First-principles data

At the r2SCAN meta-GGA level, a Ga atom (bonded to 5 O; 3.39 Å from the defect) at interstitial H (charge -1; as H on metal; nearest metals Ga at 1.6 Å, Zn at 2.3 Å, Zn at 2.5 Å, In at 3.1 Å and Ga at 3.1 Å) in melt-quenched amorphous InGaZnO4 (quench rate 270 K/ps) (remark: not checked against measurements; a learned potential made the glass; usually not the lowest form at this charge; without the cell's charged background, about 0.2 eV higher per unit of positive charge; with the core hole its sign may differ) shows an initial-state chemical shift of the Ga 1s binding energy from its mean in the defect-free film of -0.28 eV and a defect-induced initial-state shift in the Ga 1s binding energy of the same atom of -0.03 eV.